First-principles data

| compound | symmetry | method | remark | energy of mixing from ScGaO3 and SbGaO3 in the Pcca structure [meV/atom] |
|---|---|---|---|---|
| ScSb3Ga4O12 | P2, #3 | HSE06 | doubtful: the cell and its end members may not have kept one structure | 17.21 |